DFT results

| crystal | space group | case | functional | result |
|---|---|---|---|---|
| MgTi2Rh | P4/nmm | - | DFT (r2SCAN) | calculated bandgap energy 0.00 eV |
| diamond NV⁻ colour centre with silicon in both cap and side positions and strain components of +2%, −2% and −1.5% | - | - | r2SCAN energies of spin-polarised determinants | singlet energy relative to the triplet 0.13 eV |
| AlIn2TeI3 | P21, #4 | - | r2SCAN+rVV10 | magnetization M 0.00 μ_B/atom |
| Be3Ba2B2O8 | R32, #155 | - | DFT (r2SCAN) | magnetization M 0.00 μ_B/atom |
| GaN: GaN with 2 Ga and 1 Mg added, in charge state +2, structure a20384 | - | - | PBEsol | energy relative to the starting structure 1.00 eV |
| NdLiO2 | Pnma, #62 | - | r2SCAN, with faces that a learned potential relaxed and DFT didn't | energy of formation of a 5 nm nanocrystal based on surface slabs optimised with an ML potential instead of DFT -2.874 eV/atom |
| (Be, O)-codoped c-BN (N_Be = 10^17.9 cm⁻³, N_O = 10^16.95 cm⁻³, T_growth = 1300 °C, anion share = 0.9) | - | - | r2SCAN | log10 of the free hole concentration p in cm⁻³ 17.24; log10 of the solubility limit in cm⁻³ 18.89; solute supersaturation Δμ -0.0223 eV |
| CoUSb2 | P4/nmm, #129 | (001) surface plane | RPBE | H adsorption energy (RPBE) 0.36 eV; CO adsorption energy (RPBE) -0.81 eV; difference in adsorption energy (H minus CO) calculated with the RPBE functional 1.17 eV |
| Pt2MgSb | Fm-3m, #225 | (110) surface plane | DFT (r2SCAN) | work function φ 4.36 eV |
| PdO2 | P-3m1, #164 | start: r²SCAN | GW (G₀W₀@r2SCAN) | calculated bandgap energy 1.92 eV |
| Cd3HgLi8Cl16 | P2/m, #10 | - | G₀W₀@r2SCAN | calculated electronic energy gap E_g in the G0W0 approximation 5.43 eV |
| PdRuTh2Sb4 | P-4m2, #115 | - | DFT-PBEsol | density ρ 10.25 g/cc; DOS(E_F) 0.93 per eV per atom |